Calculated properties

Task: estimate the r²SCAN result for a self-trapped hole (STH) in Zn₂OS (I-42d) (remark: no self-trapped carrier was found).
Answer: stabilisation energy of the self-trapped state 0.00 eV

Q: What does r²SCAN give for an electron trapped by its own lattice distortion in Pb₂(SO₄)F₂ (C2/c)?
A: The stabilisation energy of the self-trapped state is 0.77 eV, the level depth from the CBM (E_CBM − E) is 2.42 eV and the lattice distortion energy is 1.65 eV.

Q: What does r²SCAN+rVV10 give for an electron trapped by its own lattice distortion in As₂Se₃ (C2/m) (remark: no self-trapped carrier was found)?
A: The stabilisation energy of the self-trapped state is 0.00 eV.

Q: What does r²SCAN+rVV10 give for a self-trapped hole (STH) in hafnium sulfide (HfS₃) (P2₁/m) (remark: no self-trapped carrier was found)?
A: The stabilisation energy of the self-trapped state is 0.00 eV.

Task: estimate the r²SCAN+rVV10 result for a self-trapped electron in CdSnAsP (I212121) (remark: no self-trapped carrier was found).
Answer: stabilisation energy of the self-trapped state 0.00 eV

Task: estimate the r²SCAN result for a self-trapped electron in spinel MgSc2Se4 (Fd-3m) (remark: no self-trapped carrier was found).
Answer: stabilisation energy of the self-trapped state 0.00 eV

Task: estimate the r²SCAN result for a self-trapped hole (STH) in calcium copper zinc arsenide (Ca₃Cu₂Zn₂As₄) (P-3m1) (remark: no self-trapped carrier was found).
Answer: stabilisation energy of the self-trapped state 0.00 eV

Q: What does r²SCAN give for a self-trapped electron in Sc3Ga5O12 (Ia-3d)?
A: The stabilisation energy of the self-trapped state is 0.24 eV, the level depth from the CBM (E_CBM − E) is 1.01 eV and the lattice distortion energy is 0.77 eV.

Task: estimate the r²SCAN+rVV10 result for a self-trapped hole (STH) in La₃SbS₆ (Cmc2₁).
Answer: stabilisation energy of the self-trapped state 0.36 eV, level position above the VBM 0.92 eV and lattice distortion energy 0.56 eV

Task: estimate the r²SCAN result for an electron trapped by its own lattice distortion in lithium titanium fluoride (LiTiF₅) (C2/c).
Answer: stabilisation energy of the self-trapped state 1.35 eV, level depth from the CBM (E_CBM − E) 2.96 eV, lattice distortion energy 1.61 eV and hopping barrier 0.40 eV

Task: estimate the r²SCAN result for a self-trapped electron in Bi12TiO20 (I23) (remark: no self-trapped carrier was found).
Answer: stabilisation energy of the self-trapped state 0.00 eV

Q: What does r²SCAN give for an electron trapped by its own lattice distortion in SrVO₂(SeO₃)F (Pbca)?
A: The stabilisation energy of the self-trapped state is 0.97 eV, the level depth from the CBM (E_CBM − E) is 1.94 eV, the lattice distortion energy is 0.97 eV and the hopping barrier is 0.37 eV.

Task: estimate the r²SCAN+rVV10 result for an electron trapped by its own lattice distortion in C₁₆H₁₆O₅S (P-1) (remark: no self-trapped carrier was found).
Answer: stabilisation energy of the self-trapped state 0.00 eV

Q: What does r²SCAN give for a self-trapped hole (STH) in MgGa₂SiN₄ (I-42m)?
A: The stabilisation energy of the self-trapped state is 0.11 eV, the level position above the VBM is 0.70 eV and the lattice distortion energy is 0.59 eV.

Task: estimate the r²SCAN+rVV10 result for an electron trapped by its own lattice distortion in anorpiment (As₂S₃).
Answer: stabilisation energy of the self-trapped state 0.06 eV, level depth from the CBM (E_CBM − E) 0.90 eV and lattice distortion energy 0.84 eV

Q: What does r²SCAN+rVV10 give for a self-trapped hole (STH) in WMoSe₂S₂ (P-6m2) (remark: no self-trapped carrier was found)?
A: The stabilisation energy of the self-trapped state is 0.00 eV.